formula & case & theory & remark & result \\
\hline
clean Co(0001) & surface Co atom (bonded to H and 9 Co; level with the adsorbate-free surface's top heavy atom; one of 2 alike) beside the adsorbed product of the step NH3 → NH2* + H* (NH3 dissociates at a bond to H), surface coverage 1.19 nm⁻² & PBEsol ΔSCF on r2SCAN+rVV10 geometries & its calibration, in a metal, may not carry over; the product may have lower forms; about the mean of a spin-split line & Co 2p3/2 binding energy (referenced to the Fermi level, calibrated to one measured line) 778.18 eV \\
clean α-Al$_2$O$_3$(0001) & Co atom (bonded to 5 C and Co) of intact adsorbed dicobalt hexacarbonyl tert-butylacetylene, surface coverage 0.73 nm⁻² & PBEsol ΔSCF on r2SCAN+rVV10 geometries & its lab check passed, but had no case like this; its calibration, in a metal, may not carry over; a bond of the surface opens; less sure for a transition metal in a compound & Co 2p3/2 core-level binding energy (CLBE, from the surface's pre-adsorption vacuum level, aligned to one measured peak) 786.81 eV \\